Compound & Symmetry & System & Method & Remark & Result \\
\hline
CuAl2 & I4/mcm & free-standing 0.37 nm thick (101) film, 6 atomic layers, both faces Al-terminated and cut 0.34 Å above the next Cu layer, 300 K, current along [010] & r²SCAN & not checked against measurements & width-normalized ballistic conductance 4.21 G₀/nm; ballistic conductance per unit area 0.872 ×10¹⁵ S/m²; area-normalized ballistic conductance relative to bulk 0.939; electrical conductivity normalized to the bulk value for the same constant relaxation time 0.628 \\
antipolar orthorhombic (Pbca) ZrO2 with V on 12.5% of the cation sites and compensating vacancies on 3.12% of the cation sites & - & stress-free, one quasi-random Zr27V4O64 cell & r²SCAN+rVV10 & not checked against measurements & E − E_Pca2_1 39.5 meV per formula unit \\
•Ga≡N3 defect near the interface of Si₃N₄ on polar-face Al₀.₂₅Ga₀.₇₅N & - & 0.6 Å into the Al0.25Ga0.75N from interface 1, the metal face, (0001), of Al0.25Ga0.75N against Si3N4, total charge 0, reaction: among the atoms of Ga• + HF, a step that breaks Al-H and N-H and forms H-H & HISS & one path at one site in one model; a carrier stays in the bands, so the reacting atoms have another charge; not checked against measurements & E(separated products) − E(separated reactants) -0.38 eV \\
amorphous gallium zinc oxide with an atomic Ga:Zn ratio of 2:1 & - & O atom (bonded to 3 Ga; 3.30 Å from the defect) at an O vacancy holding two H (charge +2; as one H on metal and a hydroxyl; the missing O was bonded to 3 Ga; nearest metals Ga at 1.6 Å, Ga at 2.0 Å, Ga at 2.3 Å, Zn at 3.1 Å and Ga at 3.2 Å) & LAK on r²SCAN geometries & such values missed their lab check; a learned potential made the glass & ¹⁷O quadrupolar coupling constant C_Q 4.19 MHz \\
a-InGaZnO₄ cooled at a rate of 3 × 10¹² K/s & - & O atom (bonded to 1 In and 2 Ga; 3.67 Å from the defect) at an O vacancy (charge +2; the missing O was bonded to 1 In, 1 Ga and 2 Zn; nearest metals Zn at 2.1 Å, Zn at 2.3 Å, In at 2.5 Å, Zn at 3.0 Å and Ga at 3.1 Å) & r²SCAN & such values missed their lab check; a learned potential made the glass; includes a lasting rearrangement of the glass & ¹⁷O quadrupolar coupling constant C_Q 5.34 MHz; electric field gradient asymmetry parameter 0.49 \\
cassiterite (O₂Sn) & - & Fe interstitial, charge state +3, 5 unpaired electrons, free-carrier scattering neglected, defect concentration 1 × 10²⁰ cm⁻³, directionally averaged & PBEsol (partly with r²SCAN force constants) + T-matrix and Boltzmann transport & the same calculation in r2SCAN missed its lab check on dopants that give free carriers; the defect's scattering is probably a little low; leaves out scattering by the defect's spin or reorientation; rough, as an atom is too loosely held to be harmonic & lattice thermal conductivity at 300 K with a boundary scattering length of 20 nm 7.72 W/m·K; lattice thermal conductivity at 300 K with a boundary scattering length of 100 nm 12.0 W/m·K; lattice thermal conductivity at 300 K with a boundary scattering length of 1000 nm 17.2 W/m·K \\
the gas-phase dissociative electron attachment e⁻ + HtBu-amd → (CH3)3CNHC(CH2)NC(CH3)3⁻ + H & - & parent molecule: N,N'-di-tert-butylacetamidine & ωB97M-V//ωB97X-D3(BJ) & not checked against measurements & 0 K thermochemical threshold energy 2.67 eV \\
PtAl₂ intermetallic & No. 225 & Pt self-interstitial & PBEsol + dilute-defect thermodynamics & not checked against measurements & E_f,eff (low T, stoichiometric composition) 0.40 eV \\
otherwise hydrogen-covered Si₀.₇₅Ge₀.₂₅(001)-(2×1) surface, epitaxially strained to the Si lattice parameter (−1.0%) & - & reaction Si2H6(g) → SiH3* + SiH3* (dissociative adsorption; SiH3 goes to the Si atom and SiH3 to the Ge atom) at the two atoms of one dimer (bare Si and bare Ge), in-plane supercell area 2.36 nm² & ωB97M-V//r²SCAN+rVV10 & r2SCAN+rVV10 missed its lab check on barriers; one random arrangement of the alloy & Ea from the adsorbed state 0.87 eV; ETS − E(separated reactants) 0.26 eV; reverse barrier height Eb,rev 2.80 eV; overall activation energy, largest rise from any state to a later one 0.87 eV \\
IrAl intermetallic & No. 221 & freestanding 0.64 nm thick membrane with (110) surface orientation, made, 3 atomic layers thick, top surface covered by an ordered nitrogen overlayer at 7.9 atoms nm⁻² & r²SCAN & the adsorbed layer is unstable against desorbing as molecules & relaxed interlayer distance between layers 1 and 2 from the top 2.245 Å; relaxed interlayer distance between layers 2 and 3 from the top 2.089 Å \\
layered hexagonal phase of Al₀.₆₇Sc₀.₃₃N with a boron cation fraction of 8.33%, constrained to stay flat & - & Al₂₈Sc₁₆B₄N₄₈ SQS supercell, one configuration, coherent with wurtzite (0001) at +3% biaxial strain & r²SCAN+rVV10 & - & volume per cation site 21.53 Å3; axial ratio c/a 1.332; mean in-plane stress (tensile positive) -1.4 GPa \\
a-Al₂O₃ with a surface OH coverage of 7.2 per nm² & - & reaction O-H* + MoOCl4 → O-MoOCl3* + HCl at a full inhibitor layer of acetic acid (bound by AcOH + OH* → C2H3O2* + H2O; 5.4 per nm²), less one molecule per cell,, 1.11 nm² supercell, gas pressure 10 Pa & transition-state theory on r²SCAN+rVV10 & not checked against measurements; a surface atom is drawn up, over an unknown barrier; an unconfirmed saddle; one patch of a glass that a learned potential made; the reference layer relaxed to a lower form; the slab has a lower form; with estimated vibrations & log10 of the site-normalised net rate (s⁻¹) at 250 °C, parallel reactions not considered -6.5; log10 of the site-normalised net rate (s⁻¹) at 400 °C, parallel reactions not considered -5.0; log10 of the site-normalised net rate (s⁻¹) at 550 °C, parallel reactions not considered -4.0 \\
H-transfer step from adsorbed CH₂CHCH(CH₂)O to the Mo(110) surface, CH₂CHCH(CH₂)O* → CH₂CH(O)CHCH* + H* & - & - & r²SCAN+rVV10//rev-vdW-DF2 & the same calculation in rev-vdW-DF2 missed its lab check & energy barrier for the surface reaction from the adsorbed initial state 0.43 eV \\
H_i in a-Ga-Zn-O (Ga:Zn = 5:1) & - & averaged over sites & r²SCAN & a learned potential made the glass; not checked against measurements & lowest single-step proton hopping barrier between O atoms, charge state +1 0.67 eV; lowest barrier for a single H hop between metal atoms, charge state -1 0.80 eV; minimum one-step migration barrier of H from a metal cation to a lattice oxygen, giving OH, in the -1 charge state 1.25 eV \\
the gas-phase dissociative electron attachment e⁻ + SeOBr2 → SeOBr⁻ + Br & - & - & CCSD(T)//ωB97X-D3(BJ) & not checked against measurements; a ground state's spin is unsure & 0 K thermochemical threshold energy -0.58 eV \\
gas-phase reaction e + RuI(CO)₃ → CO⁺ + RuI(CO)₂ + 2e & - & - & r²SCAN-D4//ωB97X-D3(BJ) & not checked against measurements & 0 K thermochemical threshold energy 15.27 eV \\
SiO₂(101) (α-cristobalite, 4.9 NH₂ nm⁻²) & - & C atom (in C3H9Si; bonded to 3 H and Si; one of 3 alike) of the adsorbed product of the step N-H* + SiMe3(NMe2) → N-SiMe3* + HNMe2, surface concentration Γ = 0.61 nm⁻² & PBEsol ΔSCF on r²SCAN+rVV10 geometries & not checked against measurements; one of several forms of this termination; the surface is metastable, as it has a lower form; the product may have lower forms & C 1s core-electron binding energy (CEBE) relative to that of C with 3 H and one Si as bonded neighbours in the free Me3SiNMe2 molecule -1.16 eV \\
the aqueous cleavage of the Ga-P bond of Ga(OH)2(H2O)-PH2 (a cluster model of GaP) by HF & - & no further explicit waters, etchant at 1 mol/L, a path on which the metal first binds the new group & ωB97M-V/SMD//B3LYP-D4 & this method missed its lab check; the metal has fewer neighbors than in many solids, so may react far more easily than its film; the metal may hold too few waters; ωB97M-V's barriers on metals are below measured ones & gas-phase electronic energy component of the Gibbs free energy of activation at 25 °C 105.4 kJ mol⁻¹; continuum solvation contribution to the Gibbs energy of activation at 25 °C -11.3 kJ mol⁻¹; contribution of the zero-point energy change to the free energy of activation at 25 °C -14.9 kJ mol⁻¹; finite-temperature enthalpy correction to the Gibbs free energy barrier (without ZPVE) at 25 °C -1.8 kJ mol⁻¹; -TΔS term in the Gibbs free energy barrier at 25 °C 3.6 kJ mol⁻¹ \\
surface reaction CH₃CH(CH₃)NC(CH₃)NC(CH₂)CH₃* → CH₃C(CH₂)NC(CH₃)NC(CH₃)CH₃* + H* on the Ni-terminated δ-Ni₂Si(100) surface (axes b < a < c) & - & - & optB88-vdW//rev-vdW-DF2 & the same calculation in rev-vdW-DF2 missed its lab check & energy barrier for the surface reaction from the adsorbed initial state 1.07 eV \\
splitting of adsorbed SiH₂I into adsorbed SiHI and one hydrogen adatom on the silicon-terminated (210) face of TiSi (axis lengths b < c < a) & - & - & harmonic transition-state theory on optB88-vdW//rev-vdW-DF2 & the same calculation in rev-vdW-DF2 missed its lab check on barriers & log₁₀ of the forward rate constant kf (s⁻¹) at 200 °C 8.3; log₁₀ of the forward rate constant kf (s⁻¹) at 300 °C 9.1; log₁₀ of the forward rate constant kf (s⁻¹) at 400 °C 9.6; log10 kb (s⁻¹ per site, unit coverages) at 300 °C 10.1 \\
aqueous species Ru(NH₃)₆³⁺ & - & octahedral, S = 1/2 & ωB97M-V/SMD//B3LYP-D4 with no outer waters & - & ε_HOMO -10.002 eV; LUMO eigenvalue (state may have diffuse character) -1.387 eV; implicit solvation energy -1793.8 kJ mol⁻¹; dipole moment about the center of mass 0.01 D \\
Si-H bond cleavage in Si(OSiH₃)(SiH₃)₂-H (cluster model of Si native oxide) by aqueous HF₂⁻ & - & 3 extra explicit H2O, [etchant] = 1 M, associative pathway & ωB97M-V/SMD//B3LYP-D4 & this method missed its lab check & electronic energy change on forming the reactant complex from the isolated reactants -24.8 kJ mol⁻¹; relative electronic energy of the adduct intermediate (separated reactants set to zero) -26.4 kJ mol⁻¹; electronic energy of the second transition state relative to the separated reactants (Si-F forms, Si-H breaks and H transfer) 3.4 kJ/mol; electronic energy ΔE of the product complex referenced to the free reactants -122.9 kJ mol⁻¹ \\
asymmetric 54.0° grain boundary (-2 -11 8)/(-4 -1 2) (Σ63) in CsCl-type RuAl & - & - & LAK + Landauer transport & the same calculation in r2SCAN missed its lab check on pure metals' clean boundaries; a lower structure may exist; a form of nearly equal energy has another resistance & specific resistance (resistance × area) 1.73 fΩ m²; average probability that an electron coming from the (2̄ 1̄1 8) grain is reflected 70.2 %; average probability that an electron coming from the (4̄ 1̄ 2) grain is reflected 69.8 %; G/A (Landauer) 0.4051 ×10¹⁵ S/m² \\
3C-CSi & - & I atom occupying a C lattice site, net charge +3 per defect, number density 1 x 10^20/cm^3, scattering by free charge carriers excluded & PBEsol (partly with r²SCAN force constants) + T-matrix and Boltzmann transport & the same calculation in r2SCAN missed its lab check on dopants that give free carriers; the defect's scattering is probably a little low; may not be converged in the phonon mesh; from a small supercell, whose images affect the defect strongly & lattice thermal conductivity at 300 K with a boundary scattering length of 20 nm 27.3 W/m·K; lattice thermal conductivity at 300 K with a boundary scattering length of 100 nm 55.4 W/m·K; lattice thermal conductivity at 300 K with a boundary scattering length of 1000 nm 83.7 W/m·K \\
added chlorine atom in amorphous MoN & - & ensemble average over cells, tunneling effects ignored & PBEsol + harmonic transition-state theory on rescaled r²SCAN geometries and vibrations & not checked against measurements; a site's energy may be too low, if the glass itself settled; a most stable site has a host atom moved to another place, and a lower one may have been missed; mostly host atoms move at a saddle, so the prefactor is poor; the glass itself settled at a site, which makes this unsure; leaves out a cell with no converged saddle; for H in metallic glasses such barriers are mostly above the measured ones; a learned potential made the glass; may be off by several orders of magnitude & lg(D/(m²·s⁻¹)) at 25 °C -83.0; lg(D/(m²·s⁻¹)) at 100 °C -67.8; lg(D/(m²·s⁻¹)) at 400 °C -41.0 \\
amorphous Ga-Zn oxide (Ga:Zn = 1:2) & - & O vacancy holding one H (charge 0; as H on metal; the missing O was bonded to 2 Ga and 2 Zn; nearest metals Ga at 1.8 Å, Zn at 2.6 Å, Zn at 2.8 Å, Zn at 3.3 Å and Ga at 3.4 Å) & LAK on r²SCAN geometries & not checked against measurements; a learned potential made the glass; this form is never the stable one in HSE06 & second-moment width √M2 of the full In, Ga and H ESR hyperfine envelope 59.2 mT; standard deviation of the full EPR spectrum due to In, Ga and H hyperfine splittings excluding the largest-contributing nucleus 0.4 mT; effective fraction of the ~160-atom cell over which the spin is delocalised (participation ratio) 0.048 \\
YAl3N4 & Cm & As on N's site, an ordered alloy, on the 2a site with 4 Al neighbours at a mean 2.02 Å & G₀W₀@r²SCAN + r²SCAN relaxation energies & a lower state may be missing; a charge may not be stable; the host's gap may be too narrow; not converged with the cell's size; not checked against measurements & (+/2+) defect level above the top of the valence band 0.92 eV; (0/+) defect level above the top of the valence band 0.71 eV \\
BBB(a) → B2(a) + B(a) on the Al-terminated (110) face of Al₃Ta & - & - & r²SCAN+rVV10//rev-vdW-DF2 & not checked against measurements & reaction energy for separately adsorbed reactants and products 0.97 eV \\
hydroxylated monoclinic ZrO2(-111), with 4.5 bridging OH per nm² & - & reaction O-H* + MoCl5 → O-MoCl4* + HCl at a full inhibitor layer of acetylacetone (enol) (bound by Hacac + OH* → C5H7O2* + H2O; 3.0 per nm²), less one molecule per cell,, 1.33 nm² cell & r²SCAN+rVV10 & not checked against measurements; the reference layer relaxed to a lower form & reaction energy from the separated reactants to the adsorbed products -1.38 eV; ΔE_rxn (separated reactants → separated products) -1.45 eV \\
SiClI3 adsorbed on Ni/Si-terminated NiSi(111) & - & - & detailed balance with unit sticking on optB88-vdW//rev-vdW-DF2 & the same calculation in rev-vdW-DF2 missed its lab check on binding energies & log10(k_des/s⁻¹) at 200 °C 8.8; log10(k_des/s⁻¹) at 300 °C 10.2; log10(k_des/s⁻¹) at 400 °C 11.1 \\
amorphous Si3N4 with 4.3 NH2 and 4.3 NH per nm² & - & reaction N-H* + SiH3Cl → N-SiH3* + HCl, 1.16 nm² cell & optB88-vdW//r²SCAN+rVV10 & not checked against measurements; its edge-sharing tetrahedra may be unusually reactive; one patch of a glass that a learned potential made; the slab has a lower form & ΔE_rxn (separated reactants → separated products) 0.12 eV \\
Ru(EtCp)2 adsorbed on Si0.5Ge0.5(100)-(2×1), with one H on each dimer atom & - & molecularly adsorbed at 0.82 per nm² & ωB97M-V//r²SCAN+rVV10 & not checked against measurements; one random arrangement of the alloy & adsorption energy, negative when adsorption is favourable -0.79 eV \\